Calculated properties

amorphous indium gallium zinc oxide with an atomic ratio of In:Ga:Zn = 1:1:2, H atom (neighbours Zn at 1.67 Å (which has 4 O), In at 2.19 Å (5 O); nearest O at 2.17 and 2.40 Å) with the most spin in its sphere at interstitial H (charge 0; as H on metal; nearest metals Zn at 1.7 Å, In at 2.2 Å, Zn at 2.4 Å, Zn at 2.6 Å and Zn at 3.2 Å) / LAK on r2SCAN geometries (remark: a learned potential made the glass; the structure isn't a minimum in HSE06; this form is never the stable one in HSE06) / A$_{iso}$(¹H) 717 MHz / smallest-magnitude eigenvalue of the ¹H hyperfine matrix 714 MHz / ¹H HFCC (intermediate-magnitude principal component) 717 MHz / principal ¹H hyperfine coupling constant of greatest magnitude 721 MHz
am-InGaZnO$_{4}$, H atom (neighbours Zn at 1.97 Å (which has 4 O); nearest O at 2.06 and 2.45 Å) with the most spin in its sphere at interstitial H (charge 0; as H on metal; nearest metals Zn at 2.0 Å, Ga at 2.5 Å, Zn at 2.6 Å, Ga at 2.8 Å and Ga at 3.2 Å) / LAK on r2SCAN geometries (remark: a learned potential made the glass; the structure isn't a minimum in HSE06; this form is never the stable one in HSE06) / A$_{iso}$(¹H) 1128 MHz / smallest-magnitude eigenvalue of the ¹H hyperfine matrix 1122 MHz / ¹H HFCC (intermediate-magnitude principal component) 1129 MHz / principal ¹H hyperfine coupling constant of greatest magnitude 1133 MHz
amorphous ternary oxide containing gallium and zinc in a mole ratio of 5 to 1, H atom (neighbours Ga at 1.59 Å (which has 4 O); nearest O at 2.53 and 2.57 Å) at an O vacancy holding one H (charge 0; as H on metal; the missing O was bonded to 3 Ga; nearest metals Ga at 1.6 Å, Ga at 1.7 Å, Ga at 1.9 Å, Zn at 3.2 Å and Ga at 3.3 Å) / LAK on r2SCAN geometries (remark: not checked against measurements; a learned potential made the glass; this form is never the stable one in HSE06) / A$_{iso}$(¹H) 14.8 MHz / smallest-magnitude eigenvalue of the ¹H hyperfine matrix 12.7 MHz / ¹H HFCC (intermediate-magnitude principal component) 12.7 MHz / principal ¹H hyperfine coupling constant of greatest magnitude 19.1 MHz
amorphous indium gallium zinc oxide with an atomic ratio of In:Ga:Zn = 1:2:1, H atom (neighbours In at 1.79 Å (which has 5 O), Ga at 2.02 Å (5 O), Zn at 2.04 Å (4 O); nearest O at 2.37 and 2.41 Å) at an O vacancy holding one H (charge 0; as H on metal; the missing O was bonded to 1 In and 2 Ga; nearest metals In at 1.5 Å, Ga at 1.8 Å, Zn at 2.3 Å, Ga at 2.8 Å and Zn at 3.7 Å) / HSE06 on r2SCAN geometries (remark: not checked against measurements; a learned potential made the glass; this form is never the stable one in HSE06) / A$_{iso}$(¹H) 18 MHz / smallest-magnitude eigenvalue of the ¹H hyperfine matrix 17.0 MHz / ¹H HFCC (intermediate-magnitude principal component) 17.3 MHz / principal ¹H hyperfine coupling constant of greatest magnitude 19.6 MHz
amorphous indium gallium zinc oxide with an atomic ratio of In:Ga:Zn = 3:1:2, H atom (neighbours In at 1.86 Å (which has 4 O), In at 2.01 Å (5 O); nearest O at 2.75 and 2.77 Å) at an O vacancy holding two H (charge +1; as two H on metals; the missing O was bonded to 2 In, 1 Ga and 1 Zn; nearest metals In at 2.1 Å, In at 2.1 Å, Ga at 2.3 Å, Zn at 2.8 Å and Ga at 3.3 Å) / r2SCAN (remark: a learned potential made the glass; this form is never the stable one in HSE06) / A$_{iso}$(¹H) 2.6 MHz / smallest-magnitude eigenvalue of the ¹H hyperfine matrix 0.6 MHz / ¹H HFCC (intermediate-magnitude principal component) 1.1 MHz / principal ¹H hyperfine coupling constant of greatest magnitude 6.1 MHz
amorphous ternary oxide containing gallium and zinc in a mole ratio of 1 to 1, H atom (neighbours Zn at 1.68 Å (which has 3 O), Ga at 2.08 Å (4 O); nearest O at 2.41 and 2.53 Å; H at 1.52 Å) with the most spin in its sphere at an O vacancy holding two H (charge +1; as two H on metals; the missing O was bonded to 2 Ga and 1 Zn; nearest metals Ga at 2.0 Å, Zn at 2.0 Å, Ga at 2.4 Å, Zn at 3.1 Å and Ga at 3.2 Å) / HSE06 on r2SCAN geometries (remark: a learned potential made the glass; the structure isn't a minimum in HSE06; this form is never the stable one in HSE06) / A$_{iso}$(¹H) 621 MHz / smallest-magnitude eigenvalue of the ¹H hyperfine matrix 617 MHz / ¹H HFCC (intermediate-magnitude principal component) 621 MHz / principal ¹H hyperfine coupling constant of greatest magnitude 624 MHz
amorphous ternary oxide containing indium and gallium in a mole ratio of 1 to 5, H atom (neighbours Ga at 1.66 Å (which has 4 O), Ga at 1.77 Å (4 O); nearest O at 2.62 and 2.66 Å) at an O vacancy holding one H (charge 0; as H on metal; the missing O was bonded to 3 Ga; nearest metals Ga at 1.8 Å, Ga at 1.8 Å, Ga at 2.4 Å, Ga at 3.4 Å and Ga at 3.5 Å) / LAK on r2SCAN geometries (remark: not checked against measurements; a learned potential made the glass; this form is never the stable one in HSE06) / A$_{iso}$(¹H) 5.7 MHz / smallest-magnitude eigenvalue of the ¹H hyperfine matrix 4.6 MHz / ¹H HFCC (intermediate-magnitude principal component) 5.1 MHz / principal ¹H hyperfine coupling constant of greatest magnitude 7.4 MHz
amorphous indium gallium zinc oxide with an atomic ratio of In:Ga:Zn = 2:1:1, H atom (neighbours In at 1.86 Å (which has 4 O); nearest O at 2.43 and 2.69 Å) with the most spin in its sphere at interstitial H (charge 0; as H on metal; nearest metals In at 1.9 Å, Ga at 2.5 Å, In at 3.0 Å, Zn at 3.2 Å and In at 3.3 Å) / HSE06 on r2SCAN geometries (remark: a learned potential made the glass; the structure isn't a minimum in HSE06; this form is never the stable one in HSE06) / A$_{iso}$(¹H) 855 MHz / smallest-magnitude eigenvalue of the ¹H hyperfine matrix 852 MHz / ¹H HFCC (intermediate-magnitude principal component) 854 MHz / principal ¹H hyperfine coupling constant of greatest magnitude 858 MHz
amorphous ternary oxide containing indium and zinc in a mole ratio of 1 to 2, H atom (neighbours Zn at 1.69 Å (which has 4 O), Zn at 1.80 Å (4 O); nearest O at 2.32 and 2.52 Å) at interstitial H (charge 0; as H on metal; nearest metals Zn at 1.7 Å, Zn at 1.8 Å, Zn at 2.9 Å, In at 3.1 Å and Zn at 3.2 Å) / LAK on r2SCAN geometries (remark: a learned potential made the glass; this form is never the stable one in HSE06) / A$_{iso}$(¹H) 490 MHz / smallest-magnitude eigenvalue of the ¹H hyperfine matrix 489 MHz / ¹H HFCC (intermediate-magnitude principal component) 490 MHz / principal ¹H hyperfine coupling constant of greatest magnitude 492 MHz